DFT results

gaseous CoF3⁻, quartet, anion of: cobalt trifluoride
functional: ωB97X-D3(BJ)
harm. freq. (mode 1/6, ascending): 101 cm⁻¹
harm. freq. (mode 2/6, ascending): 130 cm⁻¹
harm. freq. (mode 3/6, ascending): 170 cm⁻¹
harm. freq. (mode 4/6, ascending): 476 cm⁻¹
harm. freq. (mode 5/6, ascending): 515 cm⁻¹
harm. freq. (mode 6/6, ascending): 558 cm⁻¹

sapphire (Al2O3), C_{Al}–Ge_{Al} center, charge +2, C3 symmetry, local vibrational mode: the highest of 2, 2-fold degenerate
functional: DFT-r2SCAN
remark: its lab check passed, but had no case like this
harmonic frequency: 1397 cm⁻¹
harmonic mode frequency computed with fewer finite displacements for comparison across exchange-correlation functionals: 1399 cm⁻¹
vibrational frequency in the harmonic approximation with the defect's C labelled as ¹³C rather than ¹²C: 1356 cm⁻¹

otherwise H-passivated (110) surface of Si, band of the bend of SiH bonded to three Si (4 modes per cell) at the reacting site after the step SiH2Cl2(g) → SiH2Cl* + Cl* (at two bonded surface atoms (bare Si and bare Si)), cell area 1.3 nm²
functional: DFT-PBEsol
remark: the product may have lower forms
intensity-weighted centroid of the harmonic frequencies: 596 cm⁻¹

4H-SiC in P63mc, interstitial N next to interstitial O, 4H polytype, charge +1, Cs symmetry, local vibrational mode: the 3rd highest of 5 found about its light atoms, shared by the defect's N and O
functional: PBEsol at r²SCAN's lattice
harmonic frequency: 1014 cm⁻¹

amorphous SiO2 with 4.1 OH per nm², band of the rock of SiH3 bonded to O (2 modes per cell) at the reacting site before the step O-H* + O-SiH3* → (O)2SiH2* + H2 (earlier: SiH3(NiPr2) binds at O-H and loses NiPr2 as HNiPr2), 1.5 nm² cell
functional: DFT-PBEsol
remark: such values missed their lab check in r2SCAN+rVV10; one small patch, and a learned potential made the glass; less sure, as it couples to atoms that were held
intensity-weighted centroid of the harmonic frequencies: 702 cm⁻¹

monoclinic HfO2, N_{O}–H_{i} center, charge +2, at a 3-fold site of O, C1 symmetry, local vibrational mode: the 2nd highest of 3, a bend or wag of H across its bond to N
functional: RPBE at r²SCAN's lattice
harmonic frequency: 1419 cm⁻¹

gaseous GaF(OH)⁺, singlet, cation of: fluoro(hydroxo)gallium
functional: ωB97X-D3(BJ)
harm. freq. (mode 1/6, ascending): 172 cm⁻¹
harm. freq. (mode 2/6, ascending): 188 cm⁻¹
harm. freq. (mode 3/6, ascending): 727 cm⁻¹
harm. freq. (mode 4/6, ascending): 830 cm⁻¹
harm. freq. (mode 5/6, ascending): 942 cm⁻¹
harm. freq. (mode 6/6, ascending): 3794 cm⁻¹

β-Si3N4, Mg_{Si}–P_{Si} center, charge 0, C1 symmetry, local vibrational mode: the only one, mainly a stretch of N-P
functional: PBEsol at r²SCAN's lattice
harmonic frequency: 1197 cm⁻¹

gaseous ZrOI2⁺, doublet, cation of: diiodooxozirconium
functional: ωB97X-D3(BJ)
harm. freq. (mode 1/6, ascending): 101 cm⁻¹
harm. freq. (mode 2/6, ascending): 119 cm⁻¹
harm. freq. (mode 3/6, ascending): 138 cm⁻¹
harm. freq. (mode 4/6, ascending): 201 cm⁻¹
harm. freq. (mode 5/6, ascending): 256 cm⁻¹
harm. freq. (mode 6/6, ascending): 1058 cm⁻¹

Ge(111) with an adlayer of H, band of the antisymmetric As-H stretch of AsH2 bonded to Ge (one mode per cell) at the reacting site after the step AsH3(g) + H* → AsH2* + H2(g) (at a surface Ge atom), cell area 1.2 nm²
functional: rev-vdW-DF2
remark: the product may have lower forms
harmonic vibrational frequency: 2076 cm⁻¹

zinc-blende GaAs in F-43m, As on Ga's site next to O on As's site, charge -1, Cs symmetry, local vibrational mode: the 2nd highest of 2
functional: DFT-r2SCAN
remark: may depend on the cell's size and k-points
harmonic frequency: 361 cm⁻¹
harmonic wavenumber after ¹⁶O → ¹⁸O isotopic substitution of the defect's oxygen: 349 cm⁻¹

AlN(10-10) fully covered with Al–NH2 and N–H groups (one adsorbate per top-layer Al or N), gain peak (mostly the N-C stretch of CH2 bonded to C and N) in the infrared difference spectrum (after less before, reacting groups only, field normal to the surface, 20 cm-1 line width) of the step N-H* + Hf(NEtMe)4 → N-Hf(NEtMe)3* + HNEtMe, cell area 0.9 nm²
functional: r²SCAN+rVV10
remark: noisy force constants; the product may have lower forms
harmonic vibrational frequency: 1166 cm⁻¹

zinc-blende SiGe in F-43m, B on Ge's site next to interstitial H, an ordered alloy, charge 0, C3v symmetry, local vibrational mode: the 3rd highest of 6
functional: RPBE at r²SCAN's lattice
harmonic frequency calculated in the 64-atom host supercell with one k-point: 560 cm⁻¹

beta-Ga2O3, F_{O}–H_{i} center, charge 0, at a 3-fold site of O, C1 symmetry, local vibrational mode: the 3rd highest of 3, a bend or wag of H across its bonds to Ga and Ga
functional: PBEsol at r²SCAN's lattice
harmonic frequency: 968 cm⁻¹

gaseous Cu(OH)⁺, doublet, cation of: hydroxocopper
functional: ωB97X-D3(BJ)
harm. freq. (mode 1/3, ascending): 449 cm⁻¹
harm. freq. (mode 2/3, ascending): 583 cm⁻¹
harm. freq. (mode 3/3, ascending): 3702 cm⁻¹

GaN(0001) with NH2 and NH3 coadsorbed in a 3:1 ratio and occupying all top-layer Ga sites, band of the umbrella of NH3 bonded to Ga (3 modes per cell), cell area 1.0 nm²
functional: rev-vdW-DF2
remark: the slab has an unscreened polarization field
intensity-weighted centroid of the harmonic frequencies: 1243 cm⁻¹

ZnO, Sn_{Zn}–H_{i} center, charge +1, Cs symmetry, local vibrational mode: the highest of 4, mainly a stretch of O-H
functional: PBEsol at r²SCAN's lattice
harmonic frequency: 3334 cm⁻¹

gaseous Nb(O)H2⁺, triplet, rearranged, cation of: dihydridooxoniobium
functional: ωB97X-D3(BJ)
remark: a ground state's spin is unsure
harm. freq. (mode 1/6, ascending): 209 cm⁻¹
harm. freq. (mode 2/6, ascending): 451 cm⁻¹
harm. freq. (mode 3/6, ascending): 808 cm⁻¹
harm. freq. (mode 4/6, ascending): 1048 cm⁻¹
harm. freq. (mode 5/6, ascending): 1128 cm⁻¹
harm. freq. (mode 6/6, ascending): 3911 cm⁻¹

a-Ta2O5 surface at a coverage of 4.7 OH/nm², band of the O-H stretch of OH bonded to Ta (3 modes per cell), cell area 1.3 nm²
functional: r²SCAN+rVV10
remark: such values missed their lab check in r2SCAN+rVV10; one small patch, and a learned potential made the glass
intensity-weighted centroid of the harmonic frequencies: 3833 cm⁻¹
Morse-estimated fundamental ν01: 3647 cm⁻¹
harmonic vibrational frequency upon H-to-D isotopic substitution: 2791 cm⁻¹

bixbyite In2O3 in Ia-3, interstitial H, charge +1, C1 symmetry, local vibrational mode: the 3rd highest of 4, a bend or wag of H across its bond to O
functional: RPBE at r²SCAN's lattice
harmonic frequency: 874 cm⁻¹

gaseous MgClBr⁺, doublet, cation of: bromochloromagnesium
functional: ωB97X-D3(BJ)
harm. freq. (mode 1/3, ascending): 148 cm⁻¹
harm. freq. (mode 2/3, ascending): 326 cm⁻¹
harm. freq. (mode 3/3, ascending): 477 cm⁻¹